First-principles data

Task: estimate the Boltzmann equation in PET-MAD, on a structure that the potential relaxed and DFT didn't result for HfTe2 in P-3c1 (temperature: 300) (remark: without scattering by electrons; metallic, and in good metals electrons carry most of the heat; the lattice part leaves out scattering by electrons, so may be too high).
Answer: Tr(κL)/3 at 300 K (BTE, ML interatomic potential) 3.24 W/m·K, κph at 300 K along the most thermally conductive direction, from the BTE using a machine learning potential (MLP) 4.56 W/m·K, smallest principal value of the MLIP-based BTE lattice thermal conductivity tensor at 300 K 0.60 W/m·K, κL,max/κL,min at 300 K (MLIP, BTE) 7.64, average lattice thermal conductivity without isotope scattering at 300 K from the Boltzmann transport equation with a machine-learned interatomic potential 3.30 W/m·K and 300 K lattice thermal conductivity (LTC) along a from the Peierls–Boltzmann equation using a machine-learned potential 4.56 W/m·K